{"compound": "(11-20) HgGeNAs surface", "space_group": "P3m1", "system": "3.9 Å thick layer", "method": "PBEsol+D3(BJ)", "remark": "doubtful: it includes the strain energy of another functional's geometry", "surface energy [J/m2]": 0.66}
{"compound": "ZrSnN2Cl2", "space_group": "C2/m", "system": "sheet, 1 layer", "method": "HSE06@PBE", "electron affinity [eV]": 5.24}
{"compound": "MgCd", "system": "(110) film, about 8 Å thick, with Ca for the outermost Cd", "method": "DFT (PBEsol)", "density of states within about 0.2 eV of the Fermi level [states/eV per atom]": 0.498}
{"compound": "PbTiO3", "space_group": "P4mm", "system": "neutral Pb vacancy, 30-atom cell", "method": "DFT (PBEsol)", "calculated widest gap near the Fermi level [eV]": 0.718, "calculated gap between filled and empty levels [eV]": 0.450}
{"compound": "ZnAl2SiO6", "space_group": "P-3m1", "system": "Si_Zn⁰ center, supercell of 40 atoms", "method": "PBE+D3(BJ)", "mean outward shift of the defect site's first shell of neighbours [Å]": -0.264, "largest shift of a host atom [Å]": 0.346}
{"compound": "InSi26C27", "space_group": "F-43m", "method": "DFT (LDA)", "remark": "doubtful: the moment doesn't fit the electron count, so bands are partly filled on this k-mesh", "largest spin moment on one atom [μB]": 0.081}
{"compound": "PtZn2", "space_group": "Fm-3m", "system": "Ni_Pt center, 1 of 8 replaced", "method": "DFT (PBE)", "remark": "doubtful", "substitution energy [eV]": 1.16}
{"compound": "Al4SeS3", "space_group": "P3m1", "method": "PBE+D3(BJ)", "lattice constant a [Å]": 3.595, "lattice constant c [Å]": 15.92}
{"compound": "cubic Cu3N", "system": "V_N⁰ center, 32-atom host supercell, N-rich regime", "method": "DFT (LDA)", "formation energy [eV]": 2.09}
{"compound": "PTaO4", "space_group": "Cmmm", "method": "DFT (r2SCAN)", "calculated band gap [eV]": 0.00}
{"compound": "Be3CdS2Te2", "space_group": "R3m", "system": "neutral Cd-on-Te antisite (site 1 of 2), 32-atom cell", "method": "DFT (PBE)", "mean outward shift of the defect site's first shell of neighbours [Å]": 0.151, "largest shift of a host atom [Å]": 0.178}
{"compound": "SnSiS2Se2", "space_group": "Pm", "system": "sheet, layer count 1", "method": "hybrid DFT (HSE06)", "calculated smallest direct gap [eV]": 1.422}
{"compound": "LaLuO3", "system": "(11-20) film, ≈8-Å-thick layer with the outermost La substituted by Y, indices in the ordered crystal's lattice basis", "method": "HSE06@PBE", "ionization potential [eV]": 5.72}
{"compound": "(010) TiGeSi surface", "space_group": "Fdd2", "system": "4.3 Å thick layer", "method": "PET-MAD-S 1.6 (machine-learned potential)", "surface energy [J/m2]": 1.68}
{"compound": "ordered Ga0.5Al0.5As", "system": "(11-20) film, film thickness ~10 Å, {110}-oriented with respect to the parent cubic axes", "method": "DFT (PBE)", "electron affinity [eV]": 4.30}
{"compound": "Ba3ZrSn2O9", "space_group": "P4/mmm", "system": "H_O center (site 1 of 4), 1 of 18 replaced", "method": "BLYP", "remark": "doubtful: it includes the strain energy of another functional's geometry", "substitution energy [eV]": 3.27}
{"compound": "WS2", "system": "sheet", "method": "PBEsol+SOC", "calculated band gap [eV]": 1.66}
{"compound": "HfPtSe2Te2", "system": "Zr substituting for Hf in a sheet, 1 in 6", "method": "DFT (PBEsol)", "density of states within about 0.4 eV of the Fermi level [states/eV per atom]": 0.259}
{"compound": "(11-20) ordered Mg0.5Zn0.5O surface", "space_group": "P3m1", "system": "9.8 Å thick layer", "method": "DFT (PBE)", "ionization potential [eV]": 5.72}
{"compound": "HfZrTi2Se8", "space_group": "Pmm2", "method": "DFT (PBEsol)", "calculated gap between filled and empty levels [eV]": 0.000}
{"compound": "Ta4Fe4BiSb3", "space_group": "P-43m", "method": "MACE-MPA-0 (machine-learned potential)", "transverse speed of sound in a polycrystal [km/s]": 2.299, "elastic Debye temperature [K]": 298.2}
{"compound": "ordered SnS1.5Te0.5", "space_group": "R-3m", "method": "DFT (LDA)", "volume [Å³/atom]": 24.7}
{"compound": "ScAuGe", "space_group": "P6_3mc", "system": "V_Ge⁰ center, 36-atom supercell, referenced to the pure elements", "method": "DFT (r2SCAN)", "remark": "doubtful: it includes the strain energy of another functional's geometry", "formation energy [eV]": 2.29}
{"compound": "MoSeTe", "space_group": "R3m", "system": "sheet, 4 ML", "method": "PBE+D3(BJ)", "remark": "doubtful", "work function [eV]": 5.31}
{"compound": "TiSnS2Se2", "space_group": "Pm", "system": "sheet, layer count 1", "method": "DFT (LDA)", "calculated band gap [eV]": 0.00}
{"compound": "tetragonal SrZrO3", "space_group": "I4/mcm", "method": "PBE0@PBE", "calculated band gap [eV]": 6.34}
{"compound": "(11-20) MgInAlO4 surface", "space_group": "R3m", "system": "5.0 Å thick layer", "method": "SevenNet-l3i5 (machine-learned potential)", "surface energy [J/m2]": 1.20}
{"compound": "YRuBi", "space_group": "F-43m", "system": "Bi_Ru⁰ center, supercell of 24 atoms", "method": "DFT (PBE)", "density of states within about 0.4 eV of the Fermi level [states/eV per atom]": 0.881}
{"compound": "SbAsO4", "system": "sheet", "method": "GLLB-SC", "electron effective mass [m_e]": 0.74}
{"compound": "(100) Zr2Si surface", "space_group": "I4/mcm", "system": "13.1 Å thick layer", "method": "DFT (PBEsol)", "mean distance to the nearest neighbour [Å]": 2.717, "distance between the film's outermost nuclei [Å]": 11.64, "shortest distance between two atoms [Å]": 2.631}
{"compound": "ordered Ge0.5Sn2.5N4", "space_group": "F-43m", "system": "Ge_Sn⁰ center (4-fold site), 28-atom supercell, referenced to the pure elements", "method": "LAK", "remark": "doubtful: it includes the strain energy of another functional's geometry", "formation energy [eV]": 0.10}
{"compound": "GaAl3PSb3", "space_group": "Amm2", "method": "DFT (PBE)", "formation energy [eV/atom]": -0.22}